Simulation summary

formula  case  method  remark  equilibrium defect charge at EF − EV = 0, referenced to the 4H-SiC valence band [e]  stable charge q for a Fermi energy at the 4H-SiC conduction-band edge [e]
a C dangling bond (backed by three Si, a C adatom over a second-layer C) with added OH near the interface of SiO2 on the polar faces of 4H-SiC  0.4 Å into the amorphous SiO2 from interface 1, the Si face, (0001), of 4H-SiC against SiO2  DFT (r2SCAN)  one site in one model; shallow levels aren't counted; a lower structure may be missing; the defect moves or rebonds away from this site; its depth differs with its charge  2  0.00